compound	system	theory	remark	result
elementary step Al(CH₃)₂Cl* → Al(CH₃)₂* + Cl* on the Al-terminated (100) surface of RuAl at a preadsorbed Al coverage of 14.9 nm⁻²	1.07 nm² surface supercell	RPBE//rev-vdW-DF2	the layer is metastable	reaction barrier measured from the adsorbed reactant 0.21 eV; transition-state energy referenced to the vapor-phase reactant -0.32 eV; transition-state destabilization relative to the clean surface, both energies referenced to the gas (positive = less stable) 0.09 eV
amorphous indium zinc oxide with an atomic In:Zn ratio of 1:5	O atom (bonded to 4 Zn; 3.41 Å from the defect) (the lower in shift of 2 such) at interstitial H (charge +1; as a hydroxyl; nearest metals Zn at 2.2 Å, Zn at 2.4 Å, Zn at 2.6 Å, Zn at 2.7 Å and In at 2.8 Å)	r2SCAN	not checked against measurements; a learned potential made the glass; without the cell's charged background, about 0.2 eV higher per unit of positive charge; with the core hole its sign may differ	initial-state contribution to the O 1s binding energy shift from the average over O atoms in the defect-free film -0.41 eV; ΔEB(O 1s, initial state) with respect to the same site in the defect-free cell -0.04 eV